SrScIr4 (F-43m), neutral Sr vacancy, 24-atom cell, from the pure elements
functional: DFT-PBE
remark: doubtful: it includes the strain energy of another functional's geometry
ΔEf: 1.45 eV

LaAuAl3 (I4mm), In substituting for Al (4-fold site), 1 in 15
functional: DFT-PBEsol
a: 4.365 Å
c: 10.87 Å
avg. dopant–NN distance (4 neighbors): 2.724 Å
relative change in mean atomic volume: 1.317 %

InAlO₃ (Cm)
functional: DFT-PBEsol
volume: 11.1 Å³/atom

Ti₄C₃N (R3̄m), (112̄0) surface, film thickness 7.6 Å
functional: DFT-r2SCAN
workfunction: 3.90 eV